DFT results

crystal & space group & case & method & remark & result \\
\hline
SnGeBi4Te8 & Cm & sheet, 1 layer & rev-vdW-DF2 & doubtful: the gap is so narrow that the bands may be inverted & hole mass (harmonic mean over directions) 0.363 m_e \\
CaCo$_{4}$Sn$_{6}$ & - & (001) surface slab, slab thickness of about 9 Å, indexed in the ordered cell, Sn atoms nearest the surface replaced with Pb & r2SCAN & - & density of states within about 0.2 eV of the Fermi level 0.544 states/eV per atom \\
Ta$_{2}$W$_{3}$ & R$\bar{3}$m & - & HSE06 & doubtful: it includes the strain energy of another functional's geometry & energy of formation -0.12 eV/atom \\
VAu7Cu8 & Fmmm & close pair & HSE06 & - & density of states within about 0.4 eV of the Fermi level 0.272 states/eV per atom \\
Cu4MnSe4 & I-42m & (001) surface, 22.2 Å film & BLYP & - & work function 4.15 eV \\
In$_{3}$N$_{2}$As & Cm & Va$_{In}^{0}$ defect (site 4 of 6), supercell size: 36 atoms, reference: pure elements & r2SCAN & - & defect formation energy 5.05 eV \\
Sr$_{2}$Pd$_{4}$P$_{3}$ & I$\bar{4}$m2 & Cl$_{P}$ defect (4-fold site), 1 out of 15 & PBEsol & - & substitution energy 0.45 eV \\
HfS$_{2}$Br$_{2}$ & C2/m & - & r2SCAN+D3(BJ) & - & volume 25.8 Å³/atom \\
LaIr$_{2}$GaGe & P4/nmm & - & PET-OMat-S (machine-learned potential) & - & energy of formation -0.79 eV/atom \\
PdZn$_{3}$ & I4/mmm & Va$_{Pd}^{0}$ defect, cell size N$_{atoms}$ = 36 & r2SCAN & - & mean outward shift of the defect site's first shell of neighbours -0.033 Å; largest shift of a host atom 0.191 Å \\
Co$_{4}$PtNi$_{2}$ & Cm & - & r2SCAN & - & density of states within about 0.4 eV of the Fermi level 0.989 states/eV per atom; spin polarisation near the Fermi level -71.46 %; largest spin moment on one atom 1.984 μB \\
PbTe & - & (11-20) film, about 11 Å thick, with Hg for the outermost Pb & HSE06 & - & computed band gap 0.67 eV \\
Cd$_{2}$Zn$_{5}$S$_{6}$Se & R3m & Se$_{Zn}^{0}$ defect (site 1 of 5), supercell size: 42 atoms, reference: pure elements & r2SCAN+rVV10 & - & defect formation energy 3.81 eV \\
ordered In$_{0.5}$Ga$_{0.5}$S$_{0.5}$Se$_{0.5}$ & Pmn2$_{1}$ & (100)-oriented surface, 3.9 Å thick film & PBEsol & - & surface energy 0.23 J/m2 \\
Ba2CaAu & R3m & neutral O interstitial, 28-atom cell & r2SCAN & - & largest shift of a host atom 0.311 Å \\
V$_{15}$Ru & Pm$\bar{3}$m & Fe$_{V}$ defect (site 4 of 4), 1 out of 30 & PBEsol & - & density of states within about 0.4 eV of the Fermi level 1.334 states/eV per atom \\
Na$_{3}$InCl$_{6}$ & R3 & Pb$_{Na}$ defect (site 3 of 3), 1 out of 9 & HSE06 & - & computed widest gap near the Fermi level 2.473 eV; computed gap between filled and empty levels 1.227 eV; net spin moment of the cell 1 μB; largest spin moment on one atom 0.452 μB \\
ordered InSe$_{0.5}$S$_{0.5}$ & Pmn2$_{1}$ & (110)-oriented surface, 3.8 Å thick film & r2SCAN & - & electron affinity 4.39 eV \\
Ta3Nb4N7 & I4/mmm & - & PET-OMAD-S (machine-learned potential) & - & bulk modulus 308 GPa \\
Cu$_{2}$ZnBr$_{4}$ & P$\bar{4}$2m & - & GFN1-xTB (tight binding) & doubtful & hole mass (harmonic mean over directions) 3.390 m_e \\
Ti3PdAl2 & - & (100) film, about 10 Å thick ({110} on the underlying tetragonal axes) & PBEsol+DMFT & - & computed band gap 0.00 eV \\
Pd$_{2}$Sb & Cc & Bi$_{Sb}$ defect (9-fold site), 1 out of 12 & r2SCAN & - & lattice constant a 3.449 Å; lattice constant b 17.63 Å; lattice constant c 6.991 Å; mean distance from the doped site to its 9 nearest neighbours 2.809 Å; change in volume per atom 0.738 % \\
SrNi$_{2}$Ga$_{9}$ & P6/mmm & Pb$_{Ga}$ defect (2-fold site), 1 out of 18 & PBEsol & doubtful: the cell's symmetry or starting geometry may have kept it from a lower structure & substitution energy 1.62 eV \\
FeSbTe & P2$_{1}$/c & - & r2SCAN & - & computed smallest direct gap 0.562 eV \\
NaCuF$_{3}$ & Pnma & (001)-oriented surface, 10.7 Å thick film & SOGGA & doubtful & ionization energy 5.87 eV \\
TlFeBr$_{3}$ & Pnma & (010)-oriented surface, 3.8 Å thick film & SevenNet-0 (machine-learned potential) & - & surface energy -0.05 J/m2 \\
Sn5Ge2Si5 & P1 & neutral Ge vacancy (next to 2 Si and 2 Sn), 24-atom cell & r2SCAN & - & mean outward shift of the defect site's first shell of neighbours -0.389 Å; largest shift of a host atom 0.664 Å \\
Ti15Te10Br2 & Cm & close pair & r2SCAN & - & lattice constant a 14.31 Å; lattice constant b 11.13 Å; lattice constant c 10.05 Å; shortest distance between the two Br atoms 3.656 Å \\
Sr3Li2AuSn3 & R32 & - & PET-OMAD-S (machine-learned potential) & - & highest zone-centre vibration of the computed cell 356.0 cm⁻¹ \\
ScVFe$_{2}$ & P4/mmm & - & r2SCAN+rVV10 & doubtful & mean Fermi velocity 1.924 10⁵ m/s \\
Cs2MnCl6 & Fm-3m & - & PBEsol+DMFT & - & largest lasting moment of a d shell in the paramagnet 3.245 μB; largest instantaneous moment of a d shell 3.454 μB \\
ordered Fe$_{3}$Al$_{0.5}$Ga$_{0.5}$Si$_{2}$ & P6/mmm & - & optPBE-vdW & doubtful: it includes the strain energy of another functional's geometry & energy of mixing from Fe3GaSi2 and Fe3AlSi2 in the P6/mmm structure -0.763 meV/atom \\